W3TeS5 in Cmc21, No. 36, interstitial H atom / the study of a defect (r2SCAN+rVV10, against HSE06's band edges) / E_f(defect) at E_F = (E_V + E_C)/2 for the most favorable chemical potentials 1.89 eV